Calculated properties

CuIrS$_2$ (110) (space group P2$_1$/m, #11) (12.2 Å thick) was studied in DFT (PBEsol), where its electron affinity (EA) equals 4.60 eV.
Re substituting for Hf in HfO2 (space group P42/nmc) (1 in 16) was studied in DFT (PBEsol) (remark: doubtful: two programs disagree under PBEsol), where its substitution energy E$_{sub}$ equals 8.35 eV.
Within SOGGA, Rb$_2$PdH$_4$ (100) (space group I4/mmm, #139) (6.0 Å thick) is found to have an E$_{vac}$ − E$_{VBM}$ of 4.37 eV.
Na2CdBrCl3 (space group Amm2) was studied in r2SCAN meta-GGA, where its E$_{form}$ equals -1.75 eV/atom.
Pt$_5$Al (010) (space group Cmmm, #65) (5.8 Å thick) was studied in HSE06 hybrid DFT (remark: doubtful), where its workfunction equals 5.37 eV.
La$_7$Bi$_3$N$_2$ (space group Cmmm, #65) was studied in DFT (PBEsol), where its bulk modulus K equals 63 GPa.
Within r2SCAN+D3(BJ)-ATM, In$_4$AlPAs$_4$ (100) (space group I-4m2, #119) (8.4 Å thick) is found to have an E$_{vac}$ − E$_{VBM}$ of 5.24 eV.
Sn$_{\mathrm{Ga}}$ (site 1 of 2) in manganese thiogallate (MnGa$_2$S$_4$) (space group I-4, #82) (1 out of 10) was studied in DFT (PBEsol), where its substitution energy E$_{sub}$ equals 1.39 eV.
Within PBEsol+DMFT, Br substituting for C in rock-salt NbC (space group Fm-3m) (1 in 16) is found to have a maximum PM-phase persistent d-shell moment of 0.098 μ_B and a maximum equal-time d-shell moment of 1.665 μ_B.
Within DFT (PBEsol), Sc$_4$IrCu$_2$In (11-20) (space group R-3m, #166) (9.3 Å thick) is found to have a surface energy σ of 1.35 J/m².
Within r2SCAN meta-GGA, the (110) surface of TiTaW2 (space group F-43m) (11.2 Å film) is found to have a workfunction of 4.72 eV.
Within HISS, a (0001) thin film of cobalt (Co) (thickness ~10 Å, Fe replacing the outermost Co atoms) is found to have a magnetic moment per atom of 2.29 μ_B/atom.
YHf$_2$Rh$_3$ (101) (space group P4/mmm, #123) (9.2 Å thick) was studied in r2SCAN meta-GGA, where its workfunction equals 3.61 eV.
Neutral Vac$_{\mathrm{Ni}}$ (site 1 of 2) in FePdNi$_6$ (space group P-6m2, #187) (supercell size: 24 atoms, reference: pure elements) was studied in HSE06 hybrid DFT (remark: doubtful: it includes the strain energy of another functional's geometry), where its E$_{form}$ equals -0.01 eV.
Rh$_2$AgSe$_4$ (space group I4$_1$/amd, #141) was studied in r2SCAN meta-GGA, where its length of lattice vector a equals 7.481 Å and its cell length c equals 10.58 Å.
Within r2SCAN meta-GGA, Au$_{\mathrm{Ag}}$ in Ba$_2$AgZn$_3$ (space group Fmmm, #69) (1 out of 4) is found to have a length of lattice vector a of 9.026 Å, a unit cell dimension b of 9.331 Å, a cell length c of 16.17 Å, an average distance from the dopant site to its 3 nearest neighbors of 2.720 Å and a change in cell volume per atom of -0.554 %.